crystal	space group	functional	calculated band gap [eV]
Ag3BiSe3	R3c	HSE06	1.05
H3O2	C2/c	r2SCAN+rVV10	4.51
ordered Sc4.5In1.5N	P-3m1	r2SCAN	0.00
AsCuGeSe	R3m	HSE06	0.00
Ag2Ba2O2Se2Zn	Cmce	HSE06	2.02
Eu4K2Na2Nb2O13	C2/c	HSE06	3.25
Ag4AlLa	Cmmm	r2SCAN	0.00
Au4Pd2Y	I4/mmm	r2SCAN	0.00
Al2Br8Ge	C2/m	HSE06	4.24
CoK5O2S	P4/mmm	HSE06	2.36
LaO6RuSr2	P2_1/c	HSE06	2.57
FeTi3Te6	R-3	HSE06	0.00
HfPd3Al2	P-3m1	r2SCAN	0.00
NaLuPdO3	C2/m	HSE06	2.30
Co2Li3Ni2O8	P-1	HSE06	0.13
Ni2PdSe6	C2/m	HSE06	0.00
BaW2TeO9	P21	HSE06	4.63
Bi3Br2O4Rb	Amm2	HSE06	3.30
Ba2CuMgMn2F14	P-1	HSE06	3.69
Ba3Mg2Cu2P4	P-3m1	HSE06	0.73
Na2Al2ZrS6	C2/m	HSE06	2.43
Ag2Cl6Ga	C2/c	HSE06	0.00
Pb6O(BO3)3F	Pbcm	HSE06	3.85
C6H5Cl2NaO4S	P2_1/c	HSE06	4.79